First-principles data

Crystal	Symmetry	Method	Mean atomic volume [Å³ per atom]
wurtzite MgSe	P63mc	PET-OMat-S+D3(BJ) (machine-learned potential)	25.9